## initially bare TiN(100), after adsorbing 11.2 S per nm², 0.71 nm² cell
r2SCAN+rVV10 results
remark: a rebuilt layer, which a real surface needn't reach
electron work function: 6.19 eV
change in surface work function compared with the surface before modification: 3.39 eV

## an O vacancy holding one H in amorphous Sn-Zn oxide (Sn:Zn = 1:1), mean over sites
DFT (r2SCAN) results
remark: a learned potential made the glass; not checked against measurements; in r2SCAN it would probably ionise first at some sites
lowest saddle-point energy relative to the metal-bound H state for a single hop to a hydroxyl, q = +1: 0.90 eV

## diffusion of the pair of substitutional Al and a vacancy on Ta sites along the Σ7 (21-30) twin boundary in WC-type TaN
RPBE results
remark: not checked against measurements; not relaxed in its magnetic state
point-defect segregation energy from bulk TaN (negative if exothermic): -1.09 eV

## clean (100) surface of germanium with p(2×2) ordering of buckled dimers, C atom (bonded to 3 H and C; one of 4 alike) of intact adsorbed Si(OEt)4, coverage 0.78 per nm²
r2SCAN ΔSCF on r2SCAN+rVV10 geometries results
remark: its lab check passed, but had no case like this
C 1s BE (vs. E_vac of the adsorbate-free surface, one-point calibration to experiment): 289.93 eV